At the DFT-r2SCAN level, In4PdRhBa2 (Amm2) shows a modulus of elasticity in shear of 23.0 GPa, a tensile modulus of 58.8 GPa, a Poisson ratio of 0.28, a mass per unit volume of 7.34 g/cc, a bulk modulus (K) of 39.0 GPa and a universal anisotropy index (5G_V/G_R + K_V/K_R − 6) of 1.3.
According to DFT-r2SCAN, IrSrBa3O6 (R-3c) has a modulus of elasticity in shear of 45.0 GPa, a tensile modulus of 117 GPa, a Poisson ratio of 0.30, a mass per unit volume of 7.08 g/cc, a bulk modulus (K) of 97.6 GPa and a universal anisotropy index (5G_V/G_R + K_V/K_R − 6) of 0.22.